silicon, defect pair of an interstitial C atom and substitutional Ga, total magnetic moment 0 μB for q = +1 and 1 μB for q = 0, metastable configuration at q = 0; r2SCAN + one-dimensional multiphonon theory with HSE06 coupling (remark: it has rearranged away from the named sites; one vibration describes it poorly; the carrier changes its orbital on the way; from an extrapolated curve; near or past the s-wave limit, so it only shows fast capture; such values missed their lab check badly, and real capture can be far faster); direct nonradiative multiphonon electron capture cross section at T = 300 K, initial charge state +1: 5.3e-14 cm²
monoclinic hafnium oxide in P21/c, interstitial Cu atom, spin state with total moment 1 μB for defect charge +2 and 0 μB for defect charge +1; HSE06 + one-dimensional multiphonon theory (remark: one vibration describes it poorly; other routes probably dominate; depends on where the coupling is taken; such values missed their lab check badly, and real capture can be far faster); direct nonradiative multiphonon electron capture cross section at T = 300 K, initial charge state +2: 5.6e-23 cm²; direct nonradiative multiphonon electron capture cross section at T = 150 K, initial charge state +2: 2.3e-23 cm²; direct nonradiative multiphonon electron capture cross section at T = 450 K, initial charge state +2: 2.9e-22 cm²; direct multiphonon electron capture coefficient at 300 K for the defect in charge state +2: 5.3e-16 cm³/s; activation energy of the electron capture cross-section near 300 K, charge state +2: 0.07 eV